Calculated properties

| compound | space group | case | method | result | observed |
|---|---|---|---|---|---|
| MnPt$_{11}$Ge$_{24}$ | P2/m | - | PBEsol | ΔE$_f$ -0.34 eV/atom | - |
| Ba$_3$MgTa$_2$O$_9$(01$\bar{1}$2) surface | P$\bar{3}$m1 | - | r2SCAN | surface energy σ 1.02 J/m2 | - |
| HgP | R$\bar{3}$m | - | rev-vdW-DF2 | crystal density 8.12 g/cc | - |
| Sr2Ag2Al | Immm | - | r2SCAN | computed band gap E$_g$ 0.00 eV | - |
| Gd$_2$Re$_3$Os | P6$_3$/mmc | - | r2SCAN | ΔE$_f$ -0.17 eV/atom | - |
| monoclinic Cu$_2$GeS$_3$ | Cc | - | an optimally tuned hybrid (PBE-based) | optimally tuned short-range exact-exchange fraction 23.7 %; WF spread Ω for the orbital used to tune the hybrid 3.31 Å² | - |
| Tl$_2$Hg$_3$Te$_4$ | C2/c | - | HSE06 | valence-band N$_v$*K* at the HSE06 level 1.1; smallest eigenvalue of the HSE06 hole effective mass tensor 0.21 mₑ; m$_h$* in the heaviest direction (HSE06) 1.23 mₑ; minimum vertical separation between the two highest valence bands near the VBM (HSE06) 0.40 eV; assured p-type complexity factor at the HSE06 level 1.1; assured DOS mass m$_d$* for holes from HSE06 0.43 mₑ | - |
| AlTaO$_4$ | C2/m | - | r2SCAN+rVV10 | crystal density 6.44 g/cc; energy above the convex hull of competing phases 28 meV atom⁻¹; cohesive energy per atom 7.15 eV/atom | AlTaO4 (alumotantite, Pbcn): density = 7.47 g/cm³ |
| YCrTeO6 | P-31c | - | r2SCAN+U | crystal density 5.48 g/cc; energy above the convex hull of competing phases -15 meV atom⁻¹ | - |
| YPdAg$_2$ | Pmmn | - | r2SCAN | crystal density 8.98 g/cc; energy above the convex hull of competing phases 1 meV atom⁻¹; cohesive energy per atom 3.98 eV/atom; N(E$_F$) 0.34 per eV per atom | - |
| Re$_3$Ni | Pm$\bar{3}$m | - | r2SCAN | modulus of rigidity (G) 164 GPa; Young modulus 427 GPa | - |
| Ag$_{16}$In$_8$Al$_8$OSe$_{31}$ | P1 | - | r2SCAN | crystal density 5.35 g/cc; energy above the convex hull of competing phases 38 meV atom⁻¹; cohesive energy per atom 3.39 eV/atom | - |
| SiSe$_2$(110) surface | I$\bar{4}$2d | atoms: as cut | r2SCAN+rVV10 | ionization energy (IE) calculated with a semilocal XC functional 6.36 eV; semilocal EA 3.62 eV | - |
| Sr12LaLu23O48 | Cm | - | r2SCAN | V/N 14.2 Å3/atom | - |
| Co$_2$ZnSi(103) surface | P4/mmm | - | r2SCAN | surface energy σ 1.99 J/m2 | - |
| Sn$_{24}$Ge$_7$O$_{36}$(CO$_4$) | P1 | - | r2SCANh | computed band gap with SOC 2.40 eV; crystal density 5.55 g/cc; energy above the convex hull of competing phases 141 meV atom⁻¹ | - |